Within r2SCAN with independent particles and HSE06's gap, where absorption reaches 1 per μm, NaMg4AlP4 (C2/m) (gap: HSE06, wavelength: 589, thickness: 500) (remark: 1.05 eV above the gap) is found to have a photon energy at α = 1 × 10⁴ cm⁻¹ of 3.08 eV.

Within r2SCAN+rVV10 with independent particles and r2SCAN+rVV10's gap, where absorption reaches 1 per μm, ordered In$_{0.2}$Al$_{0.8}$Sb (No. 44) (remark: by direct transitions alone, 0.42 eV above the indirect gap) is found to have a photon energy at α = 1 × 10⁴ cm⁻¹ of 1.70 eV.

Within r2SCAN+rVV10 with independent particles and HSE06's gap, where absorption reaches 1 per μm, CsSb3Te2 (Cm) (remark: by direct transitions alone, 0.27 eV above the indirect gap) is found to have a photon energy at α = 1 × 10⁴ cm⁻¹ of 1.02 eV.

HgCd$_2$Br$_6$ (mercury cadmium bromide) (No. 12) was studied in r2SCAN+rVV10 with independent particles and HSE06's gap, where absorption reaches 1 per μm (remark: by direct transitions alone, 0.46 eV above the indirect gap), where its photon energy at α = 1 × 10⁴ cm⁻¹ equals 3.61 eV.

Within r2SCAN+rVV10 with independent particles and HSE06's gap, where absorption reaches 1 per μm, ordered CsZnAs$_{0.5}$P$_{0.5}$ (No. 187) (remark: by direct transitions alone, 0.39 eV above the indirect gap) is found to have a photon energy at α = 1 × 10⁴ cm⁻¹ of 1.35 eV.

ilmenite cadmium metastannate (No. 148) was studied in r2SCAN+rVV10 with independent particles and r2SCAN+rVV10's gap, where absorption reaches 1 per μm (remark: by direct transitions alone, 0.55 eV above the indirect gap), where its photon energy at α = 1 × 10⁴ cm⁻¹ equals 2.35 eV.

Sb$_2$SiS$_4$F$_4$ (No. 5) was studied in r2SCAN+rVV10 with independent particles and HSE06's gap, where absorption reaches 1 per μm (remark: by direct transitions alone, 0.81 eV above the indirect gap), where its photon energy at α = 1 × 10⁴ cm⁻¹ equals 2.86 eV.

Within r2SCAN with independent particles and r2SCAN's gap, where absorption reaches 1 per μm, Rb$_2$LiSb (rubidium lithium antimonide) (No. 194) is found to have a photon energy at α = 1 × 10⁴ cm⁻¹ of 1.08 eV.

KSb$_3$Te$_2$ (No. 164) (gap: HSE06, wavelength: 589, thickness: 30) was studied in r2SCAN with independent particles and HSE06's gap, where absorption reaches 1 per μm, where its photon energy at α = 1 × 10⁴ cm⁻¹ equals 0.56 eV.

Within r2SCAN with independent particles and HSE06's gap, where absorption reaches 1 per μm, rutile titanium dioxide is found to have a photon energy at α = 1 × 10⁴ cm⁻¹ of 3.89 eV.

Sr$_2$MgWN$_4$ (strontium magnesium tungsten nitride) (No. 82) was studied in r2SCAN with independent particles and HSE06's gap, where absorption reaches 1 per μm (remark: by direct transitions alone, 0.05 eV above the indirect gap), where its photon energy at α = 1 × 10⁴ cm⁻¹ equals 3.79 eV.

NaBa2NH2 (P-3m1) was studied in r2SCAN+rVV10 with independent particles and r2SCAN+rVV10's gap, where absorption reaches 1 per μm (remark: by direct transitions alone, 0.16 eV above the indirect gap), where its photon energy at α = 1 × 10⁴ cm⁻¹ equals 1.56 eV.

Within r2SCAN+rVV10 with independent particles and r2SCAN+rVV10's gap, where absorption reaches 1 per μm, Ga$_2$TeSe$_2$ (No. 9) is found to have a photon energy at α = 1 × 10⁴ cm⁻¹ of 1.18 eV.

AgAsOF$_4$ (No. 82) was studied in an independent-particle absorption spectrum (r2SCAN+rVV10, shifted to HSE06's gap) (remark: by direct transitions alone, 0.60 eV above the indirect gap), where its photon energy at α = 1 × 10⁴ cm⁻¹ equals 4.33 eV.

Within r2SCAN+rVV10 with independent particles and HSE06's gap, where absorption reaches 1 per μm, Li3AgTe4 (Pnma) (remark: by direct transitions alone, 0.21 eV above the indirect gap) is found to have a photon energy at α = 1 × 10⁴ cm⁻¹ of 1.80 eV.

Within r2SCAN+rVV10 with independent particles and HSE06's gap, where absorption reaches 1 per μm, boron sulfide (No. 14) (remark: by direct transitions alone, 0.68 eV above the indirect gap) is found to have a photon energy at α = 1 × 10⁴ cm⁻¹ of 3.55 eV.

Sr7Ag2Al12O24 (R3m) was studied in r2SCAN with independent particles and HSE06's gap, where absorption reaches 1 per μm (remark: by direct transitions alone, 0.16 eV above the indirect gap), where its photon energy at α = 1 × 10⁴ cm⁻¹ equals 2.83 eV.

Within r2SCAN with independent particles and HSE06's gap, where absorption reaches 1 per μm, SnF3 (Fm-3m) (remark: by direct transitions alone, 0.56 eV above the indirect gap) is found to have a photon energy at α = 1 × 10⁴ cm⁻¹ of 4.70 eV.

Within r2SCAN with independent particles and HSE06's gap, where absorption reaches 1 per μm, K$_2$CdO$_2$ (potassium cadmium oxide) (No. 60) (remark: by direct transitions alone, 0.11 eV above the indirect gap) is found to have a photon energy at α = 1 × 10⁴ cm⁻¹ of 2.84 eV.

Within PBE with independent particles and HSE06's gap, where absorption reaches 1 per μm, potassium dichloroiodate (No. 166) (gap: HSE06, wavelength: 589, thickness: 500) is found to have a photon energy at α = 1 × 10⁴ cm⁻¹ of 3.56 eV.

K$_2$NiCl$_6$ (potassium nickel chloride) (No. 225) was studied in r2SCAN+rVV10 with independent particles and r2SCAN+rVV10's gap, where absorption reaches 1 per μm (remark: by direct transitions alone, 0.71 eV above the indirect gap), where its photon energy at α = 1 × 10⁴ cm⁻¹ equals 1.28 eV.

Within r2SCAN with independent particles and HSE06's gap, where absorption reaches 1 per μm, Ca$_4$AsCl$_5$ (No. 65) (remark: by direct transitions alone, 0.20 eV above the indirect gap) is found to have a photon energy at α = 1 × 10⁴ cm⁻¹ of 2.99 eV.

Within r2SCAN with independent particles and r2SCAN's gap, where absorption reaches 1 per μm, Cs$_2$TlBiH$_2$ (cesium thallium bismuth hydride) (No. 44) (gap: own, wavelength: 589, thickness: 500) (remark: by direct transitions alone, 0.13 eV above the indirect gap) is found to have a photon energy at α = 1 × 10⁴ cm⁻¹ of 0.91 eV.

ordered K$_{0.5}$Na$_{0.5}$BeF$_3$ (No. 1) (gap: HSE06, wavelength: 589, thickness: 500) was studied in r2SCAN+rVV10 with independent particles and HSE06's gap, where absorption reaches 1 per μm, where its photon energy at α = 1 × 10⁴ cm⁻¹ equals 9.48 eV.

CuInBr$_4$ (copper indium bromide) (No. 112) was studied in r2SCAN+rVV10 with independent particles and HSE06's gap, where absorption reaches 1 per μm, where its photon energy at α = 1 × 10⁴ cm⁻¹ equals 2.62 eV.

Within r2SCAN+rVV10 with independent particles and HSE06's gap, where absorption reaches 1 per μm, Cs$_2$Ag$_3$Br$_7$ (cesium silver bromide) (No. 6) (remark: by direct transitions alone, 0.12 eV above the indirect gap) is found to have a photon energy at α = 1 × 10⁴ cm⁻¹ of 2.01 eV.

Y4CdCl12 (C2/m) was studied in r2SCAN+rVV10 with independent particles and HSE06's gap, where absorption reaches 1 per μm (remark: by direct transitions alone, 0.88 eV above the indirect gap), where its photon energy at α = 1 × 10⁴ cm⁻¹ equals 2.01 eV.

Ba$_3$Ge$_2$O$_4$Te$_3$ (No. 160) was studied in r2SCAN with independent particles and HSE06's gap, where absorption reaches 1 per μm (remark: 0.55 eV above the gap), where its photon energy at α = 1 × 10⁴ cm⁻¹ equals 2.93 eV.

Within r2SCAN+rVV10 with independent particles and r2SCAN+rVV10's gap, where absorption reaches 1 per μm, K$_2$NaInP$_2$ (potassium sodium indium phosphide) (No. 72) is found to have a photon energy at α = 1 × 10⁴ cm⁻¹ of 1.75 eV.

KCuH$_3$ (potassium copper hydride) (No. 139) was studied in an independent-particle absorption spectrum (r2SCAN, shifted to HSE06's gap) (remark: by direct transitions alone, 0.09 eV above the indirect gap), where its photon energy at α = 1 × 10⁴ cm⁻¹ equals 1.20 eV.

RbZn$_4$As$_3$ (rubidium zinc arsenide) (No. 123) was studied in r2SCAN+rVV10 with independent particles and r2SCAN+rVV10's gap, where absorption reaches 1 per μm, where its photon energy at α = 1 × 10⁴ cm⁻¹ equals 1.38 eV.

Within r2SCAN with independent particles and rev-vdW-DF2's gap, where absorption reaches 1 per μm, NaSnN (P63mc) (remark: by direct transitions alone, 0.51 eV above the indirect gap) is found to have a photon energy at α = 1 × 10⁴ cm⁻¹ of 1.44 eV.